Calculations on cubic Laves phase NaAu₂ with r²SCAN yield a 450 nm reflectance of 50 %, a 550 nm reflectance of 52 %, a 633 nm reflectance of 77 % and a 650 nm reflectance of 78 %. With r²SCAN, we obtain for Mg2Rh4Ga3 in C2/m a shortest Rh–Ga distance of 2.47 Å and a shortest Mg–Rh distance of 2.63 Å. With r²SCAN, we obtain for orthorhombic NiSn₄ in #70 a ρλ along the worst axis of 19.3 ×10⁻¹⁶ Ω m². Calculations on monoclinic YZn₁₁Ge in #12 with r²SCAN yield an unscreened Drude plasma energy of 5.48 eV, a minimum principal-axis bare plasma energy ħω_p,min of 4.82 eV, a lowest plasmon energy ħω_pl of 12.93 eV, a localized surface plasmon resonance quality factor −ε1/ε2 at 633 nm of 0.28, a solar absorptivity of the opaque material of 28 % and a T_vis of a 10 nm film of 10 %. Calculations on cubic ZrCo₂Zn in #225 with r²SCAN yield an average Zr Bader charge of 1.41 e, an average Co Bader charge of -0.65 e and an average Zn Bader charge of -0.10 e. Calculations on orthorhombic Tm₂Au in #62 with r²SCAN yield a Tm 5d PDOS per atom integrated over occupied states of 2.1, an EF-referenced center of mass of the occupied Tm 5d partial DOS of -1.88 eV, an Au 5d PDOS per atom integrated over occupied states of 9.4 and an EF-referenced center of mass of the occupied Au 5d partial DOS of -5.28 eV. With HSE, we obtain for K2YNb6Cl18 in R-3 a largest sphere-integrated Nb moment magnitude of 0.11 μB. Calculations on monoclinic CaSbF₅ in #15 with r2SCAN shifted to the HSE06 gap yield an index of refraction along b at a wavelength of 589 nm of 1.49, a refractive index n along [100] at λ = 589 nm of 1.54 and an index of refraction at 589 nm for light polarized perpendicular to the ab-plane of 1.55. With r²SCAN, we obtain for cubic Tl₂HgPdF₆ in #225 a distance to the convex hull of 37 meV atom⁻¹, an E_coh of 3.08 eV per atom, a theoretical density of 8.00 g/cm3 and a ΔEf with SOC of -1.634 eV per atom. With r²SCAN, we obtain for triclinic Tl₂FePuO₈ in #2 a distance to the convex hull of 114 meV atom⁻¹, an E_coh of 4.37 eV per atom, a theoretical density of 8.57 g/cm3 and a ΔEf with SOC of -1.487 eV per atom. Calculations on hexagonal PrZnSn in #194 with r²SCAN yield an electronic DOS at the Fermi energy of 0.19 per eV per atom. Calculations on triclinic Li₇Nb₈O₂₄ in #1 with r²SCAN yield a V/N of 10.9 Å³ per atom.